{"formula": "FeSe", "case": "two-dimensional (2D) nanosheet", "xc": "PBE", "remark": "doubtful", "work function Φ [eV]": 4.38}
{"formula": "Sc2TaNbN4", "sg": "P3m1, no. 156", "case": "at 5 GPa", "xc": "PBE", "a [angstrom]": 3.069, "length of lattice vector c [angstrom]": 21.12, "calculated density [g/cm3]": 8.096, "mean NN distance [angstrom]": 2.194, "minimum first-shell coordination distance d_min of Nb [angstrom]": 2.134, "d_max from Nb to its first coordination shell [angstrom]": 2.260}
{"formula": "AgGaTi2O6", "sg": "P4/mmm, no. 123", "xc": "PBEsol", "formation energy [eV per atom]": -1.88}
{"formula": "CdSn3S4", "sg": "R-3m, no. 166", "case": "-3% uniaxial strain along [0001]", "xc": "PBE", "average transverse strain [%]": 0.994}